{"formula": "diffusion of the pair of substitutional Al and a vacancy on Ta sites along the (10-11) twin boundary in WC-type TaN", "xc": "r2SCAN meta-GGA", "remark": "not checked against measurements; not relaxed in its magnetic state", "segregation energy relative to the same defect in bulk TaN (negative = favourable) [eV]": -1.81}